Task: estimate the PET-OMat-S (machine-learned potential) result for the (100) surface plane of B19 MoRh in Pmma (13.1 Å thin film).
Answer: surface formation energy 2.20 J/m^2

Q: What does vdW-DF2 give for a neutral Rh-on-Ge antisite (9-fold site) in ZrRh6Ge4 in P-6m2 (33-atom cell)?
A: The DOS within ~0.4 eV of E_F is 0.668 states/eV per atom.